Crystal, System, Theory, Remark, Result
an isolated pair of neutral Lu and Re atoms, "lowest electronic state found, relative to the separate atoms", scalar-relativistic CCSD(T), not checked against measurements, two-body interaction energy at 0.4 Å separation 10122.5 eV; two-body interaction energy at 0.8 Å separation 759.5 eV; two-body interaction energy at 0.9 Å separation 438.6 eV; two-body interaction energy at 1 Å separation 258.6 eV
an isolated pair of neutral Lu and Pb atoms, "lowest electronic state found, relative to the separate atoms", scalar-relativistic LDA, not checked against measurements, two-body interaction energy at 0.45 Å separation 7692.4 eV; two-body interaction energy at 0.5 Å separation 5390.8 eV; two-body interaction energy at 0.6 Å separation 2751.2 eV; two-body interaction energy at 0.7 Å separation 1519.2 eV; two-body interaction energy at 0.8 Å separation 877.5 eV; two-body interaction energy at 0.9 Å separation 525.4 eV
an isolated pair of neutral Re and Tl atoms, "lowest electronic state found, relative to the separate atoms", scalar-relativistic CCSD(T), "not checked against measurements; lacks spin-orbit coupling, which matters here; less sure, as one determinant describes the pair poorly", two-body interaction energy at 2.2 Å separation 1.739 eV; two-body interaction energy at 2.6 Å separation -0.538 eV
free pair of neutral tantalum and mercury atoms, "lowest electronic state found, relative to the separate atoms", scalar-relativistic PBE0, "not checked against measurements; lacks spin-orbit coupling, which matters here", two-body interaction energy at 2 Å separation 4.690 eV; two-body interaction energy at 2.2 Å separation 1.793 eV; two-body interaction energy at 2.4 Å separation 0.534 eV; two-body interaction energy at 2.6 Å separation -0.039 eV; two-body interaction energy at 2.8 Å separation -0.241 eV